Calculated properties

With harmonic transition-state theory on RPBE//rev-vdW-DF2, we obtain for *CH3C(CH)OH → *CH3C(C)OH + *H over Ru(0001) a log10 of the forward rate constant in s⁻¹ (200 °C) of 13.0, a log10 of the forward rate constant in s⁻¹ (300 °C) of 13.1, a log10 of the forward rate constant in s⁻¹ (400 °C) of 13.1 and a log10 of the backward rate constant in s⁻¹ (300 °C, per site at unit coverages) of 5.9.

With r2SCAN+rVV10//rev-vdW-DF2, we obtain for Al(CH2CHCH2)Cl2 on Al/Ir-terminated IrAl(110) (remark: the same calculation in rev-vdW-DF2 missed its lab check) an adsorption energy (negative if bound) of -3.29 eV and a formation energy (against Al(s), CH4(g), HCl(g) and H2(g)) of -1.75 eV.

Calculations on the vacancy-fluorine pair (VGa–FN) in wurtzite GaN (μ_tot(q = +2) = 1 μB, μ_tot(q = +1) = 2 μB) with DFT (r2SCAN) (remark: the spin is unsure; may be a broken-symmetry spin state; one charge would lose its carrier to a band; this method missed its lab check) yield a transition level above valence band (+2/+1) of -0.11 eV and a transition level below conduction band (+2/+1) of 2.48 eV.

Calculations on e + La(SiH3)Cl2 → SiH3 + LaCl2+ + 2e (dissociative ionization, gas phase) with CCSD(T)//ωB97X-D3(BJ) (remark: not checked against measurements) yield a thermochemical threshold energy at 0 K of 8.30 eV.